Calculated properties

When a dangling bond on a Si atom bonded to three N, with Br added, near the interface of SiO2 on Si3N4 (6.8 Å into the amorphous Si3N4 from interface 1) is calculated with r2SCAN meta-GGA (remark: one site in one model; a nearby site is lower; a lower state of another sort isn't counted; the site was built around H, so may be tight; a lower structure may be missing; not checked against measurements), the detachment energy of bromine as a free atom, with the charge state staying at 0 is 2.77 eV.

We ran harmonic transition-state theory on RPBE//rev-vdW-DF2 on the reaction Rh(cod)(Cp)* → Rh(Cp)* + cod* on Rh(111) precovered with 7.6 CO per nm² (1.57 nm² cell, cod: 1,5-cyclooctadiene) (remark: the barrier may be too high, as the path starts above the reactants' lowest state; DFT didn't follow the whole path; may be too fast, as any rise to the separated fragments isn't counted; the reactant is unbound in this method, so this means little) and found that its log10(k1/s⁻¹), forward step, T = 200 °C is -19.9, its log10(k1/s⁻¹), forward step, T = 300 °C is -14.1 and its log10(k1/s⁻¹), forward step, T = 400 °C is -10.1.

When an O atom (bonded to 2 Ga and 2 Zn; 3.36 Å from the defect) at an O vacancy (charge +2; the missing O was bonded to 1 Ga and 3 Zn; nearest metals Zn at 2.0 Å, Zn at 2.0 Å, Ga at 2.2 Å, Zn at 2.8 Å and Ga at 3.0 Å) in amorphous 1:3:6 indium-gallium-zinc oxide is calculated with LAK on r2SCAN geometries (remark: such values missed their lab check; a learned potential made the glass; includes a lasting rearrangement of the glass), the electric quadrupole coupling constant C_Q of the O-17 nucleus is -2.63 MHz.

When a Hf atom (bonded to 7 O at 1.98 to 2.31 Å; bonded to the added O; 2.7 Å into the monoclinic HfO2(010) from the electrode's outer plane) at interstitial O (1.5 Å outside the electrode's outer plane) in a stack of (010)-oriented monoclinic HfO2 between (110)-oriented molybdenum electrodes with an additional 5.6 oxygen atoms per square nanometre is calculated with PBEsol ΔSCF on r2SCAN geometries (remark: atoms' shifts narrowly missed their lab check; one small model of the interface; a final state screened by an electron from the metal, up to 1 eV under the poorly screened one; the oxide's binding energies are probably too high), the Hf 4f binding energy relative to gas-phase HfF4 (solid referenced to the Fermi level, gas to the vacuum level) is -9.04 eV.

When an O atom (bonded to 2 In and 1 Ga; 3.45 Å from the defect) at an O vacancy (charge 0; the missing O was bonded to 1 In and 2 Ga; nearest metals Ga at 1.6 Å, In at 1.7 Å, Ga at 2.2 Å, Zn at 2.9 Å and In at 3.1 Å) in amorphous 2:3:1 indium-gallium-zinc oxide is calculated with r2SCAN meta-GGA (remark: such values missed their lab check; a learned potential made the glass), the electric quadrupole coupling constant C_Q of the O-17 nucleus is 5.80 MHz and the ηQ is 0.52.

We ran BEEF-vdW on rescaled rev-vdW-DF2 geometries on one Ga solute atom at a substitutional site 3.4 Å under the FM Ni(100) surface (remark: the same calculation in rev-vdW-DF2 missed its lab check on pure metals) and found that its ΔE for host + GaH3(g) → host with Ga replacing one Ni + 3/2 H2(g) + Ni(s, ferromagnetic) is -2.32 eV and its energy of segregation from the corresponding site 5.2 Å deep to this site (negative if favorable) is 0.03 eV.

When SiH3SiHSiH3* on Si-terminated PtSi(011) (b < a < c) at a preadsorbed Cl coverage of 6.3 nm⁻² (1.58 nm² cell) is calculated with optB88-vdW//rev-vdW-DF2 (remark: the same calculation in rev-vdW-DF2 missed its lab check on clean surfaces), the energy of formation from SiH4(g) and H2(g) is -0.04 eV and the ΔE_ads relative to the clean surface (positive = weaker adsorption) is 1.14 eV.

When interstitial O in HfO2 (Pca21) (net spin 1 μB at charge +1 and 0 μB at charge 0) is calculated with r2SCAN meta-GGA (remark: one charge is never the lowest (negative U); such energies were too low in their lab check), the vertical emission energy for radiative electron capture at charge state +1 is 3.73 eV and the vertical optical ionization energy, hole to the valence band, initial charge state +1 is 1.21 eV.

When substitutional As on the Zr site in m-ZrO2 (net spin 1 μB at charge 0 and 0 μB at charge -1) is calculated with HISS (remark: one charge is never the lowest (negative U); the host also self-traps holes; such values missed their lab check), the vertical PL energy, valence band hole captured by the defect at q = -1 is 1.17 eV and the vertical optical ionization energy, hole to the valence band, initial charge state 0 is 3.85 eV.

When a pair made of substitutional N on the O site and substitutional Ge on the La site in hexagonal La2O3 (No. 164) (charge +1, spin 1/2, on the O site with 4 La at a mean 2.39 Å, about C1 symmetry, nucleus: La with 7 O at 2.34 to 2.88 Å and 1 N at 3.04 Å, 3.04 Å from the atom with the most spin) is calculated with PBEsol on HSE06 geometries (remark: this charge is never the stable one), the spin-up minus spin-down electron count in the atom's Voronoi cell is -0.005 electrons.

We ran ωB97M-V//ωB97X-D3(BJ) on the gas-phase ligand exchange SnCl4 + SiF4 → SnCl3F + SiClF3 and found that its κ_Eckart (highest TS, 100 °C) is 1, its κ_Eckart (highest TS, 200 °C) is 1, its κ_Eckart (highest TS, 300 °C) is 1 and its κ_Eckart (highest TS, 400 °C) is 1.

When an O atom (neighbours Ga at 1.83 Å (which has 4 O), Ga at 1.93 Å (5 O), Ga at 1.97 Å (4 O); 3.03 Å from the defect) at an O vacancy (charge 0; the missing O was bonded to 3 Ga; nearest metals Ga at 1.4 Å, Ga at 1.7 Å, Ga at 2.3 Å, Ga at 3.3 Å and Ga at 3.4 Å) in amorphous Ga2O3 (1 eV broadening, energy scale calibrated to ZnO's measured peak) is calculated with LAK with a full core hole on r2SCAN geometries (remark: not checked against measurements; a learned potential made the glass; includes a lasting rearrangement of the glass), the absolute height of the 1st of 2 peaks in the oxygen K-edge absorption spectrum is 0.99 Mb and the absolute height of the 2nd of 2 peaks in the oxygen K-edge absorption spectrum is 1.06 Mb.